DFT results

Q: What does ωB97M-V//ωB97X-D3(BJ) give for gaseous SiCl3(OtBu) (name: (tert-butoxy)trichlorosilane) (remark: not checked against measurements)?
A: The vertical ionization potential is 10.75 eV, the AIE is 9.89 eV, the adiabatic electron affinity EA_ad is 0.24 eV and the vertical detachment energy of the anion is 2.47 eV.

Task: estimate the B2GP-PLYP-D3(BJ)//ωB97X-D3(BJ) result for gaseous GeMe2(OMe)2 (name: dimethoxydimethylgermane) (remark: not checked against measurements).
Answer: vertical ionization potential 9.82 eV and AIE 9.11 eV

Task: estimate the B2GP-PLYP-D3(BJ)//ωB97X-D3(BJ) result for gaseous LaCl2 (name: lanthanum dichloride).
Answer: vertical ionization potential 6.04 eV

Task: estimate the PBE0-D3(BJ)//ωB97X-D3(BJ) result for gaseous SiMe3(O2CH) (name: (formato)trimethylsilane) (remark: not checked against measurements).
Answer: vertical ionization potential 10.15 eV and AIE 9.24 eV

Task: estimate the r²SCAN-D4//ωB97X-D3(BJ) result for gaseous As(SiMe3)Cl2 (name: dichloro(trimethylsilyl)arsine) (remark: not checked against measurements).
Answer: vertical ionization potential 8.49 eV, AIE 8.04 eV, adiabatic electron affinity EA_ad 1.73 eV and vertical detachment energy of the anion 3.46 eV

Q: What does PBE0-D3(BJ)//ωB97X-D3(BJ) give for gaseous WCl5(OEt) (name: pentachloro(ethoxo)tungsten) (remark: not checked against measurements)?
A: The vertical ionization potential is 10.31 eV, the electron affinity at the fixed neutral geometry is 3.38 eV, the adiabatic electron affinity EA_ad is 3.61 eV and the vertical detachment energy of the anion is 3.77 eV.

Task: estimate the B2GP-PLYP-D3(BJ)//ωB97X-D3(BJ) result for gaseous Zn(NMe2)2 (name: bis(dimethylamido)zinc) (remark: not checked against measurements).
Answer: vertical ionization potential 7.64 eV and AIE 7.36 eV

Q: What does r²SCAN-D4//ωB97X-D3(BJ) give for gaseous IrF3(NH2) (name: amidotrifluoroiridium) (remark: not checked against measurements)?
A: The vertical ionization potential is 10.07 eV, the electron affinity at the fixed neutral geometry is 2.60 eV, the adiabatic electron affinity EA_ad is 2.92 eV and the vertical detachment energy of the anion is 3.16 eV.

Q: What does ωB97M-V//ωB97X-D3(BJ) give for gaseous OSiMe3 (name: trimethylsiloxyl radical) (remark: not checked against measurements)?
A: The vertical ionization potential is 10.15 eV, the adiabatic IE with rearrangement upon ionization is 5.95 eV, the electron affinity at the fixed neutral geometry is 2.32 eV and the vertical detachment energy of the anion is 3.36 eV.

Task: estimate the PBE0-D3(BJ)//ωB97X-D3(BJ) result for gaseous CH2SiMe3 (name: trimethylsilylmethyl radical) (remark: not checked against measurements).
Answer: vertical ionization potential 8.67 eV, adiabatic IE with rearrangement upon ionization 6.39 eV, electron affinity at the fixed neutral geometry 0.40 eV and vertical detachment energy of the anion 1.00 eV

Q: What does PBE0-D3(BJ)//ωB97X-D3(BJ) give for gaseous S2 (name: disulfur) (remark: not checked against measurements)?
A: The vertical ionization potential is 9.62 eV, the electron affinity at the fixed neutral geometry is 1.40 eV and the vertical detachment energy of the anion is 1.73 eV.

Task: estimate the B2GP-PLYP-D3(BJ)//ωB97X-D3(BJ) result for gaseous SiCpMe3 (name: (cyclopentadienyl)trimethylsilane) (remark: not checked against measurements).
Answer: vertical ionization potential 8.16 eV and AIE 7.76 eV